| Formula | Case | Functional | Remark | Result |
|---|---|---|---|---|
| Si(111), with one H on each top Si atom, after adsorbing 5.2 HCl per nm² | 1.15 nm² cell | r2SCAN+rVV10 | a rebuilt layer, which a real surface needn't reach | mean Bader charge before the modification (lifted surface Si bonded to 2 Cl and 1 H of the added atoms) -0.01 e; mean length of the intact back bonds to Si before the modification (lifted surface Si bonded to 2 Cl and 1 H of the added atoms) 2.346 Å; mean length of the intact back bonds to Si after the modification (lifted surface Si bonded to 2 Cl and 1 H of the added atoms) 2.340 Å |
| Cl-substituted, OH-terminated amorphous InGaZnO4 (rearranged, 5.2 OH nm⁻² replaced) | surface unit cell of 1.16 nm² | r2SCAN+rVV10 | a rebuilt layer, which a real surface needn't reach; one patch of a glass that a learned potential made | mean Bader charge before modification of surface Ga bonded to 1 Cl of the added atoms 1.93 e; mean QTAIM (Bader) atomic charge of surface Ga in the modified surface, 1 added Cl attached 1.86 e; average backbond length to O before the modification for surface Ga bound to 1 of the added Cl (intact backbonds only) 1.861 Å; mean d(Ga–O) of intact back bonds, post-modification, surface Ga with 1 added Cl 1.856 Å |
| Mo(100) slab, initially bare, with N surface coverage of 2.5 atoms per square nanometre | surface unit cell of 0.79 nm² | r2SCAN+rVV10 | r2SCAN+rVV10's magnetism here may be an artefact | mean Bader charge before modification of surface Mo bonded to 1 N of the added atoms -0.05 e; mean QTAIM (Bader) atomic charge of surface Mo in the modified surface, 1 added N attached 0.25 e; pre-modification average Mo–Mo back-bond distance (bonds that remain unbroken) at surface Mo sites that bind 1 added N 2.706 Å; mean bond distance from surface Mo carrying 1 added N to its back-bonded Mo neighbours, intact bonds, after modification 2.767 Å |
| a rearranged form of bare monoclinic HfO2(001), after replacing 11.4 O per nm² by S | 1.05 nm² cell | r2SCAN+rVV10 | a rebuilt layer, which a real surface needn't reach | mean Bader charge before modification of surface Hf bonded to 1 S of the added atoms 2.72 e; mean QTAIM (Bader) atomic charge of surface Hf in the modified surface, 1 added S attached 2.66 e; average backbond length to O before the modification for surface Hf bound to 1 of the added S (intact backbonds only) 2.163 Å; mean d(Hf–O) of intact back bonds, post-modification, surface Hf with 1 added S 2.142 Å |
| H-capped Si0.5Ge0.5(100)-(2×1) (one H per dimer atom) after uptake of 2.4 HF per nm² | surface unit cell of 1.23 nm² | r2SCAN+rVV10 | a rebuilt layer, which a real surface needn't reach; one random arrangement of the alloy | mean Bader charge before modification of surface Si bonded to 1 H of the added atoms 0.07 e; mean QTAIM (Bader) atomic charge of surface Si in the modified surface, 1 added H attached 0.79 e; pre-modification mean length of intact back-bonds to Ge and Si at surface Si sites that receive 1 added H 2.386 Å; post-modification mean length of intact back-bonds to Ge and Si at surface Si sites with 1 added H 2.373 Å |
| a rearranged form of fluorinated monoclinic ZrO2(-111), with F, after adsorbing 3.0 HF per nm² | 1.33 nm² cell | r2SCAN+rVV10 | a rebuilt layer, which a real surface needn't reach | mean Bader charge before modification of surface Zr bonded to 1 F of the added atoms 2.75 e; mean QTAIM (Bader) atomic charge of surface Zr in the modified surface, 1 added F attached 2.79 e; average length of intact back bonds to F and O before modification, for surface Zr that bonds to 1 added F 2.167 Å; post-modification mean length of intact back-bonds to F and O at surface Zr sites with 1 added F 2.188 Å |
| clean (110) surface of InP following HCl adsorption to a coverage of 2.0 molecules/nm² | surface unit cell of 1.47 nm² | r2SCAN+rVV10 | - | mean Bader charge before modification of surface In bonded to 1 Cl of the added atoms 0.87 e; mean QTAIM (Bader) atomic charge of surface In in the modified surface, 1 added Cl attached 1.15 e; average backbond length to P before the modification for surface In bound to 1 of the added Cl (intact backbonds only) 2.512 Å; mean d(In–P) of intact back bonds, post-modification, surface In with 1 added Cl 2.556 Å |
| initially bare bixbyite In2O3(111), after replacing 5.1 O per nm² by S | surface unit cell of 1.78 nm² | r2SCAN+rVV10 | - | mean Bader charge before modification of surface In bonded to 2 S of the added atoms 1.92 e; mean QTAIM (Bader) atomic charge of surface In in the modified surface, 2 added S attached 1.70 e; average backbond length to O before the modification for surface In bound to 2 of the added S (intact backbonds only) 2.212 Å; mean d(In–O) of intact back bonds, post-modification, surface In with 2 added S 2.188 Å |
| hydroxylated β-Ga2O3(010) slab with terminal and bridging OH densities of 5.8 and 5.8 nm⁻², respectively, plus 2.9 adsorbed HCl per nm² | surface unit cell of 1.37 nm² | r2SCAN+rVV10 | - | mean Bader charge before modification of surface Ga bonded to 1 Cl of the added atoms 1.98 e; mean QTAIM (Bader) atomic charge of surface Ga in the modified surface, 1 added Cl attached 1.95 e; average backbond length to O before the modification for surface Ga bound to 1 of the added Cl (intact backbonds only) 1.923 Å; mean d(Ga–O) of intact back bonds, post-modification, surface Ga with 1 added Cl 1.934 Å |
| Pt(111) slab, initially bare, with O surface coverage of 7.5 atoms per square nanometre | surface unit cell of 0.80 nm² | r2SCAN+rVV10 | a rebuilt layer, which a real surface needn't reach; r2SCAN+rVV10's magnetism here may be an artefact | Bader charge before modification (mean), lifted surface Pt bonded to 4 added O -0.06 e; mean Bader charge of lifted surface Pt bonded to 4 O from the added atoms, after modification 1.15 e; initial (pre-modification) average length of the surviving Pt–Pt back bonds of a lifted surface Pt that gains 4 O from the added atoms 2.776 Å; Pt–Pt distance following modification, averaged over the intact back bonds of a lifted surface Pt carrying 4 added O 3.042 Å |
| AlN (10-10) surface, bare before adsorption, with 6.5 × 10¹⁴ Cl atoms/cm² adsorbed | surface unit cell of 0.93 nm² | r2SCAN+rVV10 | a rebuilt layer, which a real surface needn't reach | mean Bader charge before modification of surface Al bonded to 1 Cl of the added atoms 2.46 e; mean QTAIM (Bader) atomic charge of surface Al in the modified surface, 1 added Cl attached 2.49 e; average backbond length to N before the modification for surface Al bound to 1 of the added Cl (intact backbonds only) 1.850 Å; mean d(Al–N) of intact back bonds, post-modification, surface Al with 1 added Cl 1.871 Å |
| hydroxylated anatase TiO2(001), with 4.7 terminal OH per nm², after replacing 4.7 OH per nm² by Br | surface unit cell of 1.28 nm² | r2SCAN+rVV10 | - | mean Bader charge before modification of surface Ti bonded to 1 Br of the added atoms 2.31 e; mean QTAIM (Bader) atomic charge of surface Ti in the modified surface, 1 added Br attached 2.26 e; average backbond length to O before the modification for surface Ti bound to 1 of the added Br (intact backbonds only) 1.924 Å; mean d(Ti–O) of intact back bonds, post-modification, surface Ti with 1 added Br 1.925 Å |
| initially clean amorphous Al2O3 after adsorption of 0.9 HCl/nm² | surface unit cell of 1.11 nm² | r2SCAN+rVV10 | a rebuilt layer, which a real surface needn't reach; one patch of a glass that a learned potential made | mean Bader charge before modification of surface Al bonded to 1 Cl of the added atoms 2.56 e; mean QTAIM (Bader) atomic charge of surface Al in the modified surface, 1 added Cl attached 2.56 e; average backbond length to O before the modification for surface Al bound to 1 of the added Cl (intact backbonds only) 1.725 Å; mean d(Al–O) of intact back bonds, post-modification, surface Al with 1 added Cl 1.772 Å |
| α-cristobalite SiO2(101) with 4.9 preadsorbed F and 2.5 subsequently adsorbed HF per square nanometer | surface unit cell of 1.63 nm² | r2SCAN+rVV10 | a rebuilt layer, which a real surface needn't reach | mean Bader charge before modification of surface O bonded to 1 H of the added atoms -1.68 e; mean QTAIM (Bader) atomic charge of surface O in the modified surface, 1 added H attached -1.47 e; average backbond length to Si before the modification for surface O bound to 1 of the added H (intact backbonds only) 1.607 Å; mean d(O–Si) of intact back bonds, post-modification, surface O with 1 added H 1.609 Å |
| Ni(100) slab, initially bare, with S surface coverage of 16.7 atoms per square nanometre | surface unit cell of 0.96 nm² | r2SCAN+rVV10 | a rebuilt layer, which a real surface needn't reach; its electronic state is in doubt | Bader charge before modification (mean), lifted surface Ni bonded to 4 added S -0.01 e; mean Bader charge of lifted surface Ni bonded to 4 S from the added atoms, after modification 0.46 e; initial (pre-modification) average length of the surviving Ni–Ni back bonds of a lifted surface Ni that gains 4 S from the added atoms 2.450 Å; Ni–Ni distance following modification, averaged over the intact back bonds of a lifted surface Ni carrying 4 added S 2.601 Å |
| clean (100) surface of MgO following HCl adsorption to a coverage of 2.8 molecules/nm² | surface unit cell of 1.41 nm² | r2SCAN+rVV10 | a rebuilt layer, which a real surface needn't reach | Bader charge before modification (mean), lifted surface Mg bonded to 3 added Cl 1.74 e; mean Bader charge of lifted surface Mg bonded to 3 Cl from the added atoms, after modification 1.71 e |
| GaAs (110) surface, bare before adsorption, with 13.3 × 10¹⁴ Cl atoms/cm² adsorbed | surface unit cell of 1.35 nm² | r2SCAN+rVV10 | a rebuilt layer, which a real surface needn't reach | Bader charge before modification (mean), lifted surface Ga bonded to 4 added Cl 0.68 e; mean Bader charge of lifted surface Ga bonded to 4 Cl from the added atoms, after modification 1.65 e |
| Cu(111) slab, initially bare, with N surface coverage of 18.2 atoms per square nanometre | surface unit cell of 0.66 nm² | r2SCAN+rVV10 | a rebuilt layer, which a real surface needn't reach | Bader charge before modification (mean), lifted surface Cu bonded to 2 added N -0.01 e; mean Bader charge of lifted surface Cu bonded to 2 N from the added atoms, after modification 0.55 e; initial (pre-modification) average length of the surviving Cu–Cu back bonds of a lifted surface Cu that gains 2 N from the added atoms 2.513 Å; Cu–Cu distance following modification, averaged over the intact back bonds of a lifted surface Cu carrying 2 added N 2.615 Å |
| NiAl (110) surface, bare before adsorption, with 4.3 × 10¹⁴ S atoms/cm² adsorbed | surface unit cell of 0.92 nm² | r2SCAN+rVV10 | - | mean Bader charge before modification of surface Al bonded to 1 S of the added atoms 1.51 e; mean QTAIM (Bader) atomic charge of surface Al in the modified surface, 1 added S attached 1.82 e; average backbond length to Ni before the modification for surface Al bound to 1 of the added S (intact backbonds only) 2.508 Å; mean d(Al–Ni) of intact back bonds, post-modification, surface Al with 1 added S 2.495 Å |
| w-ZnO(10-10) (wurtzite) following HBr adsorption on the clean surface to θ = 4.5 nm⁻² | surface unit cell of 1.34 nm² | r2SCAN+rVV10 | - | mean Bader charge before modification of surface O bonded to 1 H of the added atoms -1.24 e; mean QTAIM (Bader) atomic charge of surface O in the modified surface, 1 added H attached -1.27 e; average backbond length to Zn before the modification for surface O bound to 1 of the added H (intact backbonds only) 1.885 Å; mean d(O–Zn) of intact back bonds, post-modification, surface O with 1 added H 2.029 Å |
| Ag(111) slab, initially bare, with Cl surface coverage of 10.4 atoms per square nanometre | surface unit cell of 0.86 nm² | r2SCAN+rVV10 | a rebuilt layer, which a real surface needn't reach | mean Bader charge before modification of surface Ag bonded to 2 Cl of the added atoms -0.02 e; mean QTAIM (Bader) atomic charge of surface Ag in the modified surface, 2 added Cl attached 0.29 e; pre-modification average Ag–Ag back-bond distance (bonds that remain unbroken) at surface Ag sites that bind 2 added Cl 2.881 Å; mean bond distance from surface Ag carrying 2 added Cl to its back-bonded Ag neighbours, intact bonds, after modification 2.900 Å |
| monolayer MoS2 with 11.5 Cl per nm² adsorbed | surface unit cell of 1.40 nm² | r2SCAN+rVV10 | a rebuilt layer, which a real surface needn't reach | Bader charge before modification (mean), lifted surface Mo bonded to 5 added Cl 1.33 e; mean Bader charge of lifted surface Mo bonded to 5 Cl from the added atoms, after modification 2.09 e; avg. Mo–S backbond length, pre-modification (only bonds left intact, raised surface Mo with 5 added Cl attached) 2.403 Å; d_avg of uncleaved molybdenum–sulfur back bonds once the surface is modified (lifted surface Mo carrying 5 added Cl) 2.480 Å |
| β-Si3N4(0001) with 6.0 NH2 and 6.0 NH per nm², after replacing 6.0 NH2 per nm² by Cl | 1.50 nm² cell | r2SCAN+rVV10 | - | mean Bader charge before modification of surface Si bonded to 1 Cl of the added atoms 3.22 e; mean QTAIM (Bader) atomic charge of surface Si in the modified surface, 1 added Cl attached 3.18 e; average backbond length to N before the modification for surface Si bound to 1 of the added Cl (intact backbonds only) 1.723 Å; mean d(Si–N) of intact back bonds, post-modification, surface Si with 1 added Cl 1.708 Å |